First-principles data

BaRe2Os2Si4 in C2/m; BEEF-vdW; average volume per atom: 17.9 Å^3/atom
In3AsSe3 in Cm; r2SCAN+rVV10; calculated density: 5.33 g/cm^3; E_compound − E_competing phases: 18 meV atom⁻¹; atomization energy per atom: 3.30 eV per atom
LiOsSiTa in F4̄3m; HSE06; formation energy per atom: -0.59 eV per atom
FeMn₄N₆Zn in C2/m; r2SCAN; calculated density: 6.43 g/cm^3; E_compound − E_competing phases: 72 meV atom⁻¹; atomization energy per atom: 4.33 eV per atom; total DOS at the Fermi energy: 0.33 per eV per atom
Ga₃GeO₆ in Ia3̄; r2SCAN; average volume per atom: 10.4 Å^3/atom
As₃Nb₄Se in P6̄m2, spin-orbit: if heavy; r2SCAN; electrical resistivity of a square nanowire 8 nm wide at 300 K (r2SCAN, with any SOC correction): 31.7 μΩ·cm
Cu3Ge in P63/mmc; r2SCAN; average volume per atom: 12.3 Å^3/atom
AsSSc in Pnma; r2SCAN; calculated density: 4.26 g/cm^3; E_compound − E_competing phases: 111 meV atom⁻¹; atomization energy per atom: 4.75 eV per atom